tetragonal Na4ScAs in P4/nmm, #129; r2SCAN; net magnetic moment μ: 0.00 μB per atom
rhombohedral Li2HfNbIrPtGa2 in R3m, #160; r2SCAN; net magnetic moment μ: 0.00 μB per atom